First-principles data

Sc2NbNi9 [P4/mmm] / DFT (r2SCAN) / bulk modulus 181 GPa
Y3Co2Ni7 [R-3m] / DFT (r2SCAN) / bulk modulus 125 GPa